When Nb$_{4}$V$_{2}$Si$_{5}$ (Ibam) is calculated with anisotropic Eliashberg theory in r²SCAN, the superconducting temperature by anisotropic Eliashberg theory in r2SCAN, with any correction for spin-orbit coupling is 3.7 K. We ran anisotropic Eliashberg theory in r²SCAN on Ni6ErSi4 (P-6m2) and found that its superconducting temperature by anisotropic Eliashberg theory in r2SCAN, with any correction for spin-orbit coupling is 0.0 K. We ran anisotropic Eliashberg theory in r²SCAN on SrPd$_{2}$Ag$_{3}$ (P6/mmm) and found that its superconducting temperature by anisotropic Eliashberg theory in r2SCAN, with any correction for spin-orbit coupling is 0.0 K. We ran anisotropic Eliashberg theory in r²SCAN on D019 Ti$_{3}$In (P6$_{3}$/mmc) and found that its superconducting temperature by anisotropic Eliashberg theory in r2SCAN, with any correction for spin-orbit coupling is 0.0 K. We ran anisotropic Eliashberg theory in r²SCAN on Nb$_{2}$BN (Cmcm) and found that its superconducting temperature by anisotropic Eliashberg theory in r2SCAN, with any correction for spin-orbit coupling is 10.9 K. We ran anisotropic Eliashberg theory in r²SCAN on Zr3NbC4 (R-3m) and found that its superconducting temperature by anisotropic Eliashberg theory in r2SCAN, with any correction for spin-orbit coupling is 5.2 K. When Zr2Ag (I4/mmm) (spin-orbit: if heavy) is calculated with anisotropic Eliashberg theory in r²SCAN, the superconducting temperature by anisotropic Eliashberg theory in r2SCAN, with any correction for spin-orbit coupling is 0.0 K. We ran anisotropic Eliashberg theory in r²SCAN on CaGa (Cmcm) and found that its superconducting temperature by anisotropic Eliashberg theory in r2SCAN, with any correction for spin-orbit coupling is 1.9 K. We ran anisotropic Eliashberg theory in r²SCAN on B1 LaS and found that its superconducting temperature by anisotropic Eliashberg theory in r2SCAN, with any correction for spin-orbit coupling is 0.4 K. When Ru$_{4}$Rh$_{5}$ (R$\bar{3}$m) (spin-orbit: if heavy) is calculated with anisotropic Eliashberg theory in r²SCAN, the superconducting temperature by anisotropic Eliashberg theory in r2SCAN, with any correction for spin-orbit coupling is 1.0 K. When Nb4InC2 (Cmcm) is calculated with anisotropic Eliashberg theory in r²SCAN, the superconducting temperature by anisotropic Eliashberg theory in r2SCAN, with any correction for spin-orbit coupling is 2.6 K. When Ho2Rh6B (Fm-3m) is calculated with anisotropic Eliashberg theory in r²SCAN, the superconducting temperature by anisotropic Eliashberg theory in r2SCAN, with any correction for spin-orbit coupling is 0.0 K. We ran anisotropic Eliashberg theory in r²SCAN on Sc3MgRu2 (P4/mmm) and found that its superconducting temperature by anisotropic Eliashberg theory in r2SCAN, with any correction for spin-orbit coupling is 0.0 K. We ran anisotropic Eliashberg theory in r²SCAN on ZrNbC$_{2}$ (R$\bar{3}$m) (spin-orbit: if heavy) and found that its superconducting temperature by anisotropic Eliashberg theory in r2SCAN, with any correction for spin-orbit coupling is 6.9 K. We ran anisotropic Eliashberg theory in r²SCAN on Ti$_{3}$GaN (Cmcm) and found that its superconducting temperature by anisotropic Eliashberg theory in r2SCAN, with any correction for spin-orbit coupling is 0.3 K. When SrLaGa$_{3}$ (Cmcm) (spin-orbit: if heavy) is calculated with anisotropic Eliashberg theory in r²SCAN, the superconducting temperature by anisotropic Eliashberg theory in r2SCAN, with any correction for spin-orbit coupling is 2.5 K. We ran anisotropic Eliashberg theory in r²SCAN on KRhAs (P4/nmm) and found that its superconducting temperature by anisotropic Eliashberg theory in r2SCAN, with any correction for spin-orbit coupling is 0.2 K. We ran anisotropic Eliashberg theory in r²SCAN on Ba$_{4}$Nb$_{3}$O$_{10}$ (I4/mmm) and found that its superconducting temperature by anisotropic Eliashberg theory in r2SCAN, with any correction for spin-orbit coupling is 0.0 K. We ran anisotropic Eliashberg theory in r²SCAN on Ti$_{6}$GeC$_{4}$As (P$\bar{6}$m2) and found that its superconducting temperature by anisotropic Eliashberg theory in r2SCAN, with any correction for spin-orbit coupling is 0.2 K. We ran anisotropic Eliashberg theory in r²SCAN on Ba$_{4}$CaMg$_{3}$ (Pmmm) and found that its superconducting temperature by anisotropic Eliashberg theory in r2SCAN, with any correction for spin-orbit coupling is 0.1 K. When rocksalt YSe (Fm$\bar{3}$m) is calculated with anisotropic Eliashberg theory in r²SCAN, the superconducting temperature by anisotropic Eliashberg theory in r2SCAN, with any correction for spin-orbit coupling is 6.8 K. When Mg2ZrIn3 (P4/mmm) (spin-orbit: if heavy) is calculated with anisotropic Eliashberg theory in r²SCAN, the superconducting temperature by anisotropic Eliashberg theory in r2SCAN, with any correction for spin-orbit coupling is 2.2 K. When La3NiGa10 (Pmmm) is calculated with anisotropic Eliashberg theory in r²SCAN, the superconducting temperature by anisotropic Eliashberg theory in r2SCAN, with any correction for spin-orbit coupling is 0.8 K. When Ba3Ag3In (Cmcm) is calculated with anisotropic Eliashberg theory in r²SCAN, the superconducting temperature by anisotropic Eliashberg theory in r2SCAN, with any correction for spin-orbit coupling is 0.4 K.